Rb3NaPa3Se8 in R-3m / r2SCAN+rVV10 / magnetisation 0.071 T
C8H13CuN5O7 in P-1 / r2SCAN+rVV10 / magnetisation 0.039 T
V7O13 in P-1 / r2SCAN+U / magnetisation 0.52 T / spin polarisation at Fermi level 100 %
TiV5Cr6 in Immm / r2SCAN meta-GGA / magnetisation 0.40 T / spin polarisation at Fermi level -73 %
Ag2MnV2Te6 in C2/m / r2SCAN+rVV10 / magnetisation 0.30 T / spin polarisation at Fermi level 64 %
Tl2BaMnCl6 in P21/c / r2SCAN+U+rVV10 / magnetisation 0.20 T
KMnUS3 in Cmcm / r2SCAN meta-GGA / magnetisation 0.15 T / spin polarisation at Fermi level -100 %
La5Bi in Cmmm / r2SCAN meta-GGA / magnetisation 0.005 T / spin polarisation at Fermi level 5 %
Sc6HfZr3 in P21/m / r2SCAN meta-GGA / magnetisation 0.091 T / spin polarisation at Fermi level -25 %
tulameenite (FePt2Cu) / r2SCAN meta-GGA / magnetisation 0.81 T / spin polarisation at Fermi level -41 %
LaRhBi2 in P4/nmm / r2SCAN+rVV10 / magnetisation 0.047 T / spin polarisation at Fermi level 7 %
AgCrUS4 in Imma / r2SCAN meta-GGA / magnetisation 0.38 T / spin polarisation at Fermi level 100 %